Simulation summary

## β-Si3N4(0001) surface with 6.0 NH2 groups and 6.0 NH groups per nm², etch step (*N)2(*NH)SiF + H2O(g) → (*N)2SiF(OH)···*NH2 (H2O adding across the Si-N back bond (to *NH); biaxially strained by -2%), 1.44 nm² surface cell
r²SCAN+rVV10 results
remark: charges from the smooth valence density
q_Bader(TS) summed over the atoms from the gas: -0.17 e
total Bader charge of the gas-derived atoms in the adsorbed product state: -0.30 e

## Zr-substitutional Re in freestanding ML 1T-ZrS2
HSE06 results
remark: a hybrid suits the metal reservoir poorly; not checked against measurements
formation energy when neutral (from hcp Re and hcp Zr): 4.69 eV

## amorphous InGaZnO4 (cooled at 270 K/ps), O atom (bonded to 1 In, 1 Ga and 1 Zn; 3.11 Å from the defect) at interstitial H (charge -1; as H on metal; nearest metals Ga at 1.6 Å, Ga at 2.0 Å, In at 2.6 Å, Zn at 3.5 Å and Zn at 3.5 Å)
LAK on r²SCAN geometries results
remark: such values missed their lab check; a learned potential made the glass; usually not the lowest form at this charge
¹⁷O quadrupolar coupling constant C_Q: 4.31 MHz

## rutile TiO2 with 1 Zr for Ti in 8 formula units, (101) film clamped to the lattice of MoO2, space group P1, the ideal rutile cell's axes
LDA results
remark: the same calculation in PBEsol on the r2SCAN+rVV10 structure missed its lab check; for one orientation of the dopants
optical dielectric constant along the a axis: 6.31
relative permittivity at optical frequencies for E ∥ b: 6.59
cc component of the high-frequency dielectric tensor ε∞: 8.09

## amorphous SiO2 with 4.1 OH per nm², reaction O-H* + SiPh(OMe)3 → O-SiPh(OMe)2* + MeOH (first ligand exchange), 1.45 nm² cell
ωB97M-V//r²SCAN+rVV10 results
remark: r2SCAN+rVV10 missed its lab check on barriers; one patch of a glass that a learned potential made
Ea (relative to the adsorbed state): 1.36 eV
transition state energy with respect to the isolated reactants: -0.17 eV
backward barrier from the adsorbed products: 1.24 eV
effective energy barrier including the desorption step (largest climb from any state to any later state): 1.36 eV

## RhAl in Pm-3m, free-standing 1.52 nm diameter [110] nanowire, 58 atoms per repeat, as Al29Rh29
PBEsol on rescaled r²SCAN geometries results
remark: this method missed its lab check on elements' work functions
work function Φ: 4.25 eV

## diamond cubic silicon, defect pair of a substitutional N atom and a substitutional Sn atom (NSi–SnSi), lowest-energy configuration for each charge state
HSE06 results
lowest principal value of the elastic dipole tensor for q = +1, EF = E_VBM (positive = expansive): -9.3 eV
intermediate principal double-force moment of the defect (elastic dipole, positive = expansive), charge +1, Fermi level at the top of the valence band: -9.3 eV
largest principal value of the elastic dipole tensor in charge state +1 with the Fermi level at the VBM (positive for lattice expansion): -6.6 eV

## clean (0001) surface of ruthenium, Cl atom (in Cl3Si; bonded to Si) of reacted SiCl4 (split into Cl3Si (on Ru) and Cl (on Ru)), adsorption density 0.99 nm⁻²
r²SCAN ΔSCF on r²SCAN+rVV10 geometries results
remark: its lab check passed, but had no case like this; other products may be lower
Cl 2p3/2 core-electron binding energy (CEBE) from EF on a scale anchored to one measured line: 199.09 eV

## sinoite (disilicon dinitride oxide), defect pair of O on the N site and the H interstitial (O_N–H_i), charge -1, spin 1/2, about C1 symmetry, nucleus: N with 3 Si at 1.72 to 1.81 Å, 3.58 Å from the atom with the most spin
HSE06 results
remark: this charge is never the stable one
¹⁴N HFC principal value Aii (lowest in magnitude): 13.1 MHz
¹⁴N principal hyperfine coupling constant (middle by magnitude): 13.4 MHz
largest-magnitude principal value of the ¹⁴N hyperfine tensor: 15.6 MHz
core polarisation term of the ¹⁴N isotropic HFCC: -0.26 MHz

## tetragonal perovskite BTO, substitutional Co on the Ti site (CoTi)
DD-RSH-CAM results
remark: the perfect host is probably unstable at 0 K; less sure for a partly filled d or f shell; a charge may not be stable; this method missed its lab check
trap level Et − Ev (+2/+1): 0.89 eV
trap depth Ec − Et (+2/+1): 3.46 eV

## Mo(N(CH3)2)4* → Mo(N(CH3)2)3* + N(CH3)2* on the Si-terminated Mo3Si(110) surface
harmonic transition-state theory on optB88-vdW//rev-vdW-DF2 results
remark: the same calculation in rev-vdW-DF2 missed its lab check on barriers; no saddle was found on the path
log10 kb (s⁻¹ per site, unit coverages) at 300 °C: -11.3
log₁₀ of the surface reaction probability per collision from the gas phase at 300 °C: 0.0

## neutral loss of OH on electron ionization of gaseous MoCl(OH) (products: MoCl⁺ + OH + 2 e⁻)
B2GP-PLYP-D3(BJ)//ωB97X-D3(BJ) results
remark: not checked against measurements
reaction threshold energy from thermochemistry at 0 K: 12.12 eV